DFT results

Task: estimate the WC result for HfZrO4 in P21/m (-0.8% biaxial strain in the (001) plane).
Answer: calculated bandgap 4.12 eV

Task: estimate the r2SCAN+rVV10 result for Bi2RuFeO6 in C2/m.
Answer: density of states N(E) averaged over approximately E_F ± 0.2 eV 0.304 states/eV per atom, spin polarization P close to the Fermi level -86.94 % and maximum local spin moment 4.005 μB